First-principles data

amorphous form of Ga₂O₃, O atom (bonded to 3 Ga; 3.51 Å from the defect) at interstitial H (charge -1; as H on metal; nearest metals Ga at 1.7 Å, Ga at 1.8 Å, Ga at 2.6 Å, Ga at 2.9 Å and Ga at 3.2 Å) by HSE06 on r2SCAN geometries (remark: such values missed their lab check; a learned potential made the glass; usually not the lowest form at this charge) => C_Q(¹⁷O) 6.58 MHz
MoS₂ (2H polytype, P63/mmc) containing 3.7×10²⁰ I atoms per cm³ on 1% of its S lattice sites, bulk layered material, ordered neutral dopants, lattice constants fixed at pristine r2SCAN+rVV10 values, SOC neglected by LAK on r2SCAN+rVV10 geometries (remark: not checked against measurements; its carriers are neither clearly free nor bound) => magnetic moment per dopant atom 0.98 Bohr magnetons, I local moment 0.05 Bohr magnetons, local magnetic moment on the neighbors of I 0.79 Bohr magnetons
InN, Zr_In defect, net charge +1 per defect, number density 1 x 10^20/cm^3, scattering by free charge carriers excluded by HSE06 (partly with r2SCAN force constants) + T-matrix and Boltzmann transport (remark: the same calculation in r2SCAN missed its lab check on dopants that give free carriers; the defect's scattering is probably a little low) => mean phonon relaxation rate due to defect scattering at 0.5 THz 0.0051 ns⁻¹, mean phonon relaxation rate due to defect scattering at 1 THz 0.077 ns⁻¹, mean phonon relaxation rate due to defect scattering at 1.5 THz 0.38 ns⁻¹, mean phonon relaxation rate due to defect scattering at 2 THz 1.2 ns⁻¹, mean phonon relaxation rate due to defect scattering at 3 THz 8.7 ns⁻¹, mean phonon relaxation rate due to defect scattering at 4 THz 26 ns⁻¹
P63mc phase of InN incorporating 2.0×10²¹ Se atoms per cm³ in place of 6.25% of its N atoms, without spin-orbit coupling, periodic arrangement of neutral dopant atoms, undoped bulk r2SCAN cell dimensions by HSE06 on r2SCAN geometries (remark: this method missed its lab check) => computed Δ(E_C − E_V) of the pristine host with the same density n of jellium-compensated electrons -0.182 eV, increase in the optical gap ΔE_g,opt (undoped host, equal electron density in jellium) 2.281 eV, optical mass of the pristine host at the same free-electron density with compensating jellium 0.514 m_e, Drude plasma frequency of the pristine host with the same electron concentration and a uniform compensating background 2.32 eV
hydroxylated monoclinic ZrO2(-111), with 4.5 bridging OH per nm², reaction O-Zr(C5H5)(NMe2)2* → O-ZrH(C5H5)(NMe2)* + MeN=CH2 (β-hydride elimination; following O-H* + ZrCp(NMe2)3 → O-Zr(C5H5)(NMe2)2* + HNMe2; the grafted Zr is bonded to two O of the surface), 1.33 nm² cell by r2SCAN+rVV10 (remark: the saddle may be that of another motion) => QTAIM (Bader) charge of the reacting Zr atom at the transition state 2.27 e, QTAIM (Bader) charge of the reacting C atom at the transition state 0.79 e, QTAIM (Bader) charge of the reacting N atom at the transition state -1.28 e, QTAIM (Bader) charge of the reacting H atom at the transition state -0.51 e
amorphous In-Zn oxide (In:Zn = 5:1), In atom (bonded to 5 O; 2.51 Å from the defect) at an O vacancy (charge +2; the missing O was bonded to 3 In; nearest metals In at 2.3 Å, In at 2.5 Å, In at 3.0 Å, In at 3.6 Å and In at 3.7 Å) by r2SCAN (remark: such values missed their lab check, which had only other elements; a learned potential made the glass; includes a lasting rearrangement of the glass) => ¹¹⁵In NQCC (C_Q) 303 MHz, EFG tensor asymmetry 0.37
amorphous In-Ga-Zn-O (In:Ga:Zn = 2:1:3), O atom (bonded to 1 In and 2 Zn; 3.00 Å from the defect) at an O vacancy (charge 0; the missing O was bonded to 2 In, 1 Ga and 1 Zn; nearest metals In at 1.7 Å, Zn at 1.9 Å, Ga at 2.1 Å, In at 2.7 Å and Zn at 3.7 Å) by HSE06 on r2SCAN geometries (remark: such values missed their lab check; a learned potential made the glass) => C_Q(¹⁷O) 4.57 MHz
inward B transport at the spin-polarized, ferromagnetic Ni(111) surface, 2.1 × 10¹⁴ B atoms/cm², migration from the most favorable site no deeper than 2.15 Å to the most favorable one 2.15–4.3 Å deep by r2SCAN+rVV10 + harmonic transition-state theory on rescaled rev-vdW-DF2 geometries and vibrations (remark: not checked against measurements) => log₁₀ k (T = 200 °C, k in s⁻¹) -6.0, log₁₀ k (T = 300 °C, k in s⁻¹) -2.7, log₁₀ k (T = 400 °C, k in s⁻¹) -0.3
4H-SiC, O_C–Hᵢ pair, cubic-like C lattice site (k), N↑ − N↓ = 0 at charge +1 and 1 at charge 0 (moments in μB), local-minimum but not lowest-energy structure at charge +1 by HSE06 => mass-weighted displacement ΔQ between charge states +1 and 0 1.48 amu^½ Å, ΔR_max between charge states +1 and 0 0.29 Å
Cl-for-Co substitution at the coincidence-site-lattice interface of CoSi₂(111) (Si-terminated) and TaN(0001) (WC-type, N-terminated), solute on an Co site 1.5 Å from the interface, one per 0.86 nm², 7:12 cell match, 10.9° rotation, TaN strain -2.2% and -2.2% by r2SCAN (remark: not checked against measurements; an idealized interface, with no sites tried inside the TaN; a lower structure may exist; the clean interface may be only metastable) => solute binding energy relative to a substitutional site in bulk CoSi₂, negative if bound -1.06 eV
HfZrO₄ (Pc, No. 7), Mg_Hf–V_O pair, polar orthorhombic phase, alternating Hf/Zr (001) layers, charge state +1, S = 1/2, O site coordinated by 2 Hf and 1 Zr (average distance 2.11 Å), approximately C1 symmetry by HSE06 (remark: this charge is never the stable one) => integrated spin density summed over all Hf sites 0.00 electrons, integrated spin density summed over all Mg sites 0.00 electrons, integrated spin density summed over all O sites 1.03 electrons, integrated spin density summed over all Zr sites -0.03 electrons
a single Pb adatom on bare InP(110) by PBEsol (remark: the same calculation in r2SCAN+rVV10 missed its lab check on metal adatoms) => adsorption energy relative to the free atom (negative = bound) -2.753 eV
water attack that cleaves the Ge–N bond of the oxidized germanium nitride surface model GeF₃-NHGe(OH)₃ in an aqueous medium, +3 explicit H2O, pure H2O, associative by ωB97M-V/SMD//B3LYP-D4 (remark: this method missed its lab check) => electronic energy of the entrance-channel complex relative to the separated-reactant asymptote -44.7 kJ/mol, electronic energy of adduct IM1 with respect to the separated reactants -82.9 kJ/mol, electronic energy of TS2 (H transfer) relative to the separated reactants -79.1 kJ/mol, electronic energy of the adduct intermediate IM2 with respect to the separated reactants -93.1 kJ/mol, ΔE(TS3, H transfer) relative to isolated reactants -82.0 kJ/mol, electronic energy change from the isolated reactants to intermediate 3 (adduct) -108.7 kJ/mol
a-HfO₂/a-InGaZnO₄ stack, In atom (bonded to 4 O at 2.16 to 2.34 Å and 1 Ga at 2.77 Å; 1.9 Å from the defect's centre; 6.3 Å into the amorphous InGaZnO4 from the other interface) at an O vacancy (charge 0; 6.3 Å into the amorphous InGaZnO4 from the interface) in a stack by PBEsol ΔSCF on HSE06 geometries (remark: atoms' shifts narrowly missed their lab check; one small model of the interface; includes a wider rearrangement of the stack) => In 3d core-electron binding energy shift (ΔCEBE), zeroed at the interior average of the amorphous InGaZnO₄ film without the defect 0.04 eV, indium 3d chemical shift excluding final-state screening, referred to the average photoemission line inside the amorphous InGaZnO₄ film without the defect 0.37 eV, In 3d final-state shift, referenced to the mean peak position in the interior of the pristine amorphous InGaZnO₄ -0.33 eV
Si₀.₅Ge₀.₅(100)-p(2×2) (clean, asymmetric-dimer model), surface Ge atom (bonded to 3 Si, and to In of the adsorbate; 0.3 Å below the adsorbate-free surface's top heavy atom) beside reacted InMe3 (split into CH3In (on Ge and Si), CH3 (on Ge) and CH3 (on Si)), areal coverage of 0.82 per square nanometer by PBEsol ΔSCF on r2SCAN+rVV10 geometries (remark: its lab check passed, but had no case like this; one random arrangement of the alloy; a 3p hole stands in for the 3d one; other products may be lower) => BE(Ge 3d5/2) relative to E_vac of the surface prior to adsorption (single-line experimental calibration) 33.67 eV, Ge 3d5/2 binding energy shift relative to the substrate peak -0.25 eV
near-interface O vacancy with both H and F added, for a-SiO₂ on a-InGaZnO₄, 1.6 Å deep in a-SiO₂, measured from interface 1 by HISS (remark: one site in one model; not checked against measurements) => ΔE_b (positive if bound) vs. free H and F atoms, charge 0 in both initial and final states 7.96 eV
α-quartz SiO₂ (P3₂21, No. 154), S_O–Oᵢ pair, charge +1, spin 1/2, about C1 symmetry, nucleus: O with 2 Si at 1.59 to 1.63 Å, 2.93 Å from the atom with the most spin by HSE06 => ¹⁷O A-tensor eigenvalue of smallest magnitude 0.44 MHz, intermediate-magnitude principal value of the ¹⁷O hyperfine tensor 0.66 MHz, oxygen-17 hyperfine interaction tensor eigenvalue farthest from zero -6.89 MHz, core spin-polarisation contribution to A_iso(¹⁷O) 1.82 MHz
monoclinic (P21/c) ZrO2 with La on 3.12% of the cation sites, Sc on 3.12% of the cation sites and compensating vacancies on 1.56% of the O sites, stress-free, one quasi-random Zr30LaScO63 cell by LDA (remark: not checked against measurements) => smallest pseudocubic lattice constant 5.096 Å, intermediate edge length of the pseudocubic cell 5.191 Å, longest edge of the pseudocubic cell 5.249 Å
defect complex of an oxygen vacancy and an added hydrogen atom near the a-Al₂O₃/a-SiO₂ heterointerface, 0.5 Å deep in a-SiO₂, measured from interface 1 by r2SCAN (remark: one site in one model; a metastable level in HSE06; the defect moves or rebonds away from this site; includes a wider rearrangement of the stack; an unsure charge correction; the same calculation in HSE06 missed its lab check) => E(+1/0) − E_V, with E_V of amorphous Al₂O₃ 3.82 eV
gas-phase formation of Ni(CH₂CHCH₂)Cl and Si(CH₂CHCH₂)(CH₃)₃ from Ni(CH₂CHCH₂)₂ and SiCl(CH₃)₃ via ligand exchange by PW6B95-D3(BJ)//ωB97X-D3(BJ) (remark: not checked against measurements) => activation enthalpy at 298 K relative to the separated reactants on the singlet surface 109.9 kJ/mol
Ti₂AlC (P6₃/mmc, No. 194), Ir diffusing by the vacancy mechanism, Al-site substitutional–vacancy pair, vacancy also on the Al site by optB86b-vdW on r2SCAN geometries (remark: the same calculation in r2SCAN missed its lab check; diffusion in real samples may be far faster) => Q with thermal equilibrium vacancies (relative to bulk Al) 3.57 eV
3-layer stack of H-MoTe2 in AbA BcB CaC stacking, site letters run upward through the stack, cations lowercase and anions uppercase by rev-vdW-DF2 (remark: not checked against measurements; sensitive to the choice of valence shells) => interlayer binding energy E_b per interface 22.73 meV/Å^2
polar orthorhombic (Pca21) HfO₂ with C on 3.12% of the anion sites and compensating vacancies on 3.12% of the O sites, 0 GPa, relaxed Hf₃₂C₂O₆₀ supercell, single domain, 1-axis on the long axis, 3-axis on the polarization vector as defined from cubic fluorite by HSE06 (remark: not checked against measurements) => elastic tensor component C11 381 GPa, elastic tensor component C22 404 GPa, elastic tensor component C33 406 GPa, elastic tensor component C23 132 GPa, elastic tensor component C13 111 GPa, elastic tensor component C12 148 GPa
gaseous SiH2(NEt2), name: (diethylamido)dihydridosilicon by binary-encounter-Bethe (BEB) theory on G0W0 levels//ωB97X-D3(BJ) (remark: not checked against measurements) => total electron-impact ionization cross section at 8 eV 0.135 Å², total electron-impact ionization cross section at 10 eV 0.558 Å², total electron-impact ionization cross section at 12 eV 1.15 Å², total electron-impact ionization cross section at 15 eV 3.03 Å², total electron-impact ionization cross section at 20 eV 7.25 Å², total electron-impact ionization cross section at 30 eV 13.3 Å²